According to r²SCAN+rVV10//rev-vdW-DF2, the reaction cyclo[CCCHCHCH]* → CHCHCCCH* on Co/Si-terminated CoSi(100) precovered with 16.2 Si per nm² (periodic surface cell of 1.17 square nanometres) (remark: the same calculation in rev-vdW-DF2 missed its lab check on clean surfaces' barriers; the surface itself rearranges; the layer rearranges into a lower form than its reference; an adsorbed state may be short-lived; the barrier may be far too high, as the path may not begin at the reactant's lowest pose; the layer is metastable; the slab's lower magnetic state isn't used) has a reverse activation barrier from the adsorbed product of 1.30 eV.
At the HSE06 level, an O vacancy with 2 H atoms added near the interface between HfO2 and Ge(001) (0.4 Å inside the amorphous HfO2 layer from interface 1, the top (001) Ge face) (remark: one site in one model; the passivant doesn't stay bonded at the defect; not checked against measurements) shows an E_bind (positive = bound) referenced to 2 H atoms in vacuum, EF = EV of Ge of 6.73 eV and a binding energy relative to 2 free H atoms (positive if bound), Fermi level at mid-gap of Ge of 6.07 eV.
At the r2SCAN level, an O atom (bonded to 1 Ga and 3 Zn; 3.41 Å from the defect) at an O vacancy (charge +2; the missing O was bonded to 3 Zn; nearest metals Zn at 2.1 Å, Zn at 2.7 Å, Zn at 2.7 Å, Ga at 3.2 Å and Zn at 3.3 Å) in amorphous Ga-Zn oxide (Ga:Zn = 1:2) (remark: such values missed their lab check; a learned potential made the glass; includes a lasting rearrangement of the glass; the sign means little, as η is near 1) shows a ¹⁷O QCC (C_Q) of 1.38 MHz and a quadrupole asymmetry parameter η of 0.98.
According to r2SCAN, an O atom (bonded to 2 In and 1 Ga; 3.07 Å from the defect) at an O vacancy (charge 0; the missing O was bonded to 4 In; nearest metals In at 1.8 Å, In at 1.9 Å, In at 1.9 Å, In at 3.6 Å and In at 3.7 Å) in amorphous mixed oxide of indium, gallium and zinc in the atomic proportions 5:1:3 (remark: not checked against measurements; a learned potential made the glass; with the core hole its sign may differ) has an initial-state O 1s core-level binding energy shift relative to the O average in the defect-free film of -0.29 eV and an initial-state oxygen 1s core-electron binding energy minus that of the same atom without the defect of 0.15 eV.
According to optB86b-vdW on r²SCAN geometries, Y migration by the vacancy mechanism in Ti5Si3 (P63/mcm) (on Ti's site, paired with a vacancy of Ti) (remark: not checked against measurements) has a binding energy of the solute–vacancy pair (positive values mean binding) of 0.05 eV.
According to r2SCAN, a Ga atom (bonded to 4 O; 3.37 Å from the defect) at an O vacancy with one H 2.3 Å away (charge -1; as H on metal; the missing O was bonded to 3 Ga; the metals nearest to the vacant site are Ga at 1.0 Å, Ga at 1.7 Å, Ga at 3.0 Å, Ga at 3.5 Å and Ga at 3.6 Å) in amorphous Ga2O3 (a-Ga2O3) (remark: such values missed their lab check; a learned potential made the glass; metals trap two of the electrons; includes a lasting rearrangement of the glass; the sign means little, as η is near 1) has a ⁷¹Ga NMR quadrupolar coupling parameter C_Q of -17.7 MHz and a quadrupole asymmetry parameter η of 0.92.
At the r2SCAN level, N trapped at a vacancy of C in TiC (Fm-3m) (N next to 6 Ti) (remark: rough, from a coarse k-mesh) shows a relaxation volume ΔV_rel of -1.7 Å^3.
At the harmonic transition-state theory on RPBE//rev-vdW-DF2 level, the reaction Ir(CH2CHCH2)(CO)3* → Ir(CH2CHCH)(CO)3* + H* on Ir(111) (remark: a bond is so stretched that an adsorbate may be little more than its pieces; a ligand is bound by another atom than usual; the barrier may be far too high, as the path may not begin at the reactant's lowest pose; it probably has a faster way to split) shows a decadic logarithm of the forward rate coefficient in s⁻¹ at 200 °C of 6.0, a decadic logarithm of the forward rate coefficient in s⁻¹ at 300 °C of 7.2 and a decadic logarithm of the forward rate coefficient in s⁻¹ at 400 °C of 8.2.
At the optB88-vdW on rev-vdW-DF2 geometries level, an ordered monolayer of the carboxylic acid C12H24O3 (R-COOH → RCOO* + H*, R = 11-hydroxyundecyl, H* on a surface anion) on unfunctionalized GaN(10-10) (surface density 3.04 molecules per nm², 1 in each cell) (remark: this kind of calculation missed its lab check; such changes were mostly too negative) shows a work function change upon coating (vacuum level shift, no band bending) of -1.07 eV.
At the r²SCAN+rVV10 level, a surface O atom (bonded to 2 Hf, and to Hf of the adsorbate; 0.2 Å below the adsorbate-free surface's top heavy atom) beside intact adsorbed Hf(NMe2)4 on fluorinated monoclinic HfO2(001), with 7.6 bridging F per nm² (coverage 0.95 per nm²) (remark: one of several forms of this termination; the surface is metastable, as it has a lower form) shows a shortest O–Hf bond of 2.03 Å, a maximum O–Hf bond length of 2.07 Å and a d(O–Hf_ads) of 2.16 Å.
According to HISS, an N dangling bond (backed by two Ga and one Al) with added F near the interface of Si3N4 on the polar faces of Al0.25Ga0.75N (1.0 Å into the Al0.25Ga0.75N from interface 2, the N face, (000-1), of Al0.25Ga0.75N against Si3N4) (remark: one site in one model; a lower structure may be missing; the passivant doesn't stay bonded at the defect; the defect moves or rebonds away from this site; its depth differs with its charge; the same calculation in HSE06 missed its lab check) has a thermodynamic charge transition level ε(-1/-2) referenced to the Al0.25Ga0.75N valence band maximum of 2.17 eV.
According to r2SCAN, ScN (Fm-3m) (in shear on (111) along [11-2], other stresses relaxed) (remark: this method missed its lab check; in r2SCAN an instability sets in before the peak) has a theoretical shear strength at the first true-stress peak of 42.7 GPa and a τ_ideal/G of 0.266.
At the rev-vdW-DF2//r²SCAN+rVV10 level, the reaction CoI* + Cl* → CoClI(g) at the added Co atom (originally bonded to 4 Cl) on CoCl2(10-14) with one added CoCl2 unit (in-plane supercell area: 1.49 nm2) (remark: not checked against measurements; its electronic state is in doubt) shows an energy to desorb the etch product of 1.48 eV.
According to PBEsol, polar orthorhombic (Pca21) ZrO2 with Ce on 6.25% of the cation sites (clamped to the polar phase's (111) plane at +1% biaxial strain, in its own lowest orientation, one quasi-random Zr30Ce2O64 cell) (remark: not checked against measurements) has a shortest axis of the pseudocubic unit cell of 5.100 Å, a median of the three pseudocubic lattice parameters of 5.116 Å and a pseudocubic long-axis length of 5.294 Å.
According to transition-state theory on r²SCAN on r²SCAN+rVV10 geometries, one Xe atom in SiBCN (amorphous, 8 at% H, model formula Si28B24N54C8H10) (remark: not checked against measurements; the glass is a bond-switching model; uncertain by an order of magnitude or more; a real film may be far more permeable; in some cells what the saddle joins is unconfirmed, or a structure isn't fully relaxed, or the barrier is only a lower bound for its path, or one of the path's saddles is unconfirmed, so the barrier may be too low) has a common logarithm of the infinite-dilution permeability in mol m⁻¹ s⁻¹ Pa⁻¹ at T = 25 °C (median of 5 supercells) of -78.5, a common logarithm of the infinite-dilution permeability in mol m⁻¹ s⁻¹ Pa⁻¹ at T = 200 °C (median of 5 supercells) of -54.9 and a common logarithm of the infinite-dilution permeability in mol m⁻¹ s⁻¹ Pa⁻¹ at T = 400 °C (median of 5 supercells) of -42.9.
At the HSE06 on r²SCAN geometries level, an O atom (bonded to 3 Ga at 1.86 to 1.91 Å) in amorphous mixed oxide of indium, gallium and zinc in the atomic proportions 1:4:1 (pristine, quenched model 3) (remark: such values missed their lab check; a learned potential made the glass) shows a ¹⁷O QCC (C_Q) of 5.58 MHz.
At the rev-vdW-DF2 level, atomic fluorine incorporated interstitially just below the Sc-terminated (010) facet of ScSi (c < a < b, 1.7 F nm⁻², lowest-energy position down to 2.15 Å below the surface) (remark: run without spin, though it may be magnetic; metastable, as a structure with a displaced host atom lies lower) shows a lowest of the three F normal-mode frequencies in a rigid host of 243 cm-1, a middle of three vibrational eigenfrequencies with only the F atom free to move of 308 cm-1 and a ν_max(F) (highest of 3 modes, fixed host) of 382 cm-1.
At the RPBE//r²SCAN+rVV10 level, the ligand transfer F* + Zn(C2H5)2 → C2H5* + ZnF(C2H5), which hands C2H5 to a top Al atom (originally bonded to 5 F) on α-AlF3(01-12), 5c site (in-plane supercell area: 1.92 nm2) (remark: r2SCAN+rVV10 missed its lab check on barriers; a lower path may exist; the product has a lower form) shows an overall activation barrier including product desorption (maximum energy increase from any state to a subsequent one) of 1.85 eV.
According to rev-vdW-DF2, solid Re(C9H18N)O3 (C9H18N has SMILES CC1(C)CCCC(C)(C)[N-]1) (molecular crystal, space group Pnma, Z = 4) has a mean Re–O bond distance of 1.739 Å, a mean Re–N bond distance of 1.923 Å, a minimum intermolecular O–H distance of 2.35 Å, a shortest intermolecular H···H distance of 2.18 Å, a shortest intermolecular C···C distance of 3.34 Å and a minimum intermolecular Re–O distance of 3.45 Å.
At the r²SCAN+rVV10 level, initially bare α-MoO3(010), after replacing 1.5 O per nm² by S (in-plane supercell area: 1.29 nm2) (remark: the slab may be too thin) shows a mean Bader charge before modification of surface Mo bonded to 1 S of the added atoms of 2.80 e, a mean Bader charge of surface Mo bonded to 1 added S, after modification of 2.46 e, an average backbond length to O before the modification for surface Mo bound to 1 of the added S (intact backbonds only) of 1.952 Å and an avg. Mo-O back bond length, modified surface, intact bonds, surface Mo with 1 added S of 1.951 Å.
According to rev-vdW-DF2, an ordered monolayer of the amine C6H7N (R-NH2 → RNH2*, R = phenyl) on clean θ-TaN(0001) slab terminated in Ta (surface density 3.84 molecules per nm², 2 in each cell) (remark: not checked against measurements) has a bare-surface work function Φ0 of 5.28 eV.
At the PBEsol level, an In monomer on Hf(0001) (remark: the same calculation in r2SCAN+rVV10 missed its lab check on barriers) shows a hopping diffusion barrier E_hop along the lowest-barrier direction of 0.140 eV.
At the optB88-vdW//rev-vdW-DF2 level, the reaction Cl2* → 2 Cl* on Si-terminated NiSi2(111) (remark: the same calculation in rev-vdW-DF2 missed its lab check; no saddle, as the path falls straight to the products; a reactant or product has no intact minimum) shows an apparent activation energy along the proposed path, relative to the reactant in the gas phase of -0.35 eV.
At the r2SCAN level, an O atom (bonded to 4 In; 2.99 Å from the defect) at an O vacancy (charge +2; the missing O was bonded to 3 In; nearest metals In at 2.4 Å, In at 2.5 Å, In at 3.0 Å, Zn at 3.1 Å and In at 3.2 Å) in amorphous In-Ga-Zn oxide (In:Ga:Zn = 3:1:1) (remark: not checked against measurements; a learned potential made the glass; without the cell's charged background, about 0.2 eV higher per unit of positive charge; with the core hole its sign may differ) shows an initial-state O 1s core-level binding energy shift relative to the O average in the defect-free film of 0.52 eV and an initial-state oxygen 1s core-electron binding energy minus that of the same atom without the defect of 0.23 eV.